Calculated properties

PBE+D3 predicts that a sheet of AsSbSTe2 (under +1.6% of biaxial strain in its plane) (remark: doubtful) has an EA of 4.90 eV.
PBEsol gives Li2HCl(11-20) (R-3m, #166) (8.3 Å thick film) an EA of 1.79 eV.
PBE gives a 2D sheet of Sc3Sb5Te12 (remark: doubtful) an EA of 4.42 eV.
optB88-vdW predicts that Al2Si2O7(001) (C2/c, #15) (4.4 Å thick film) has an EA of 2.69 eV.
PBEsol predicts that phenacite-type Ge3N4(0001) (6.2 Å thick film) has an EA of 5.27 eV.
LDA gives the (001) surface of LiGaO2 (I41/amd) (10.7 Å film) an EA of 4.40 eV.
HSE06 gives a 2D sheet of o-SiP (1L) an EA of 3.64 eV.
HSE06@PBE predicts that the (0001) surface of alpha-quartz GeO2 (P3221) (5.7 Å film) has an EA of 5.88 eV.